First-principles data

A neutral antimony antisite on the aluminum site (Sb_Al) (next to 4 As) in GaAlAsSb in P-4m2, #115 (32-atom cell, from the pure elements) was studied in DFT-r2SCAN, where its defect formation energy equals 2.7 eV.

Within DFT-HSE06, a neutral yttrium vacancy defect (v_Y) (14-fold site) in Y3AlN in Cmcm, #63 (30-atom cell, from the pure elements) (remark: doubtful: it includes the strain energy of another functional's geometry) is found to have a defect formation energy of 2.9 eV.

A neutral scandium vacancy defect (v_Sc) (site 5 of 6) in YSc6GaN8 in Pmm2, #25 (32-atom cell, from the pure elements) was studied in PET-OMat-S (machine-learned potential), where its defect formation energy equals 8.8 eV.

A neutral bromine vacancy defect (v_Br) (23-fold site) in Sr7H12Br2 in P-6, #174 (63-atom cell, from the pure elements) was studied in MACE-MPA-0 (machine-learned potential) (remark: doubtful: a label or description may not fit the structure that was computed), where its defect formation energy equals 4.0 eV.